First-principles data

At the PBEsol level, NaSi₂N₃ (space group Cmc2₁) shows an enthalpy of formation of -1.18 eV per atom.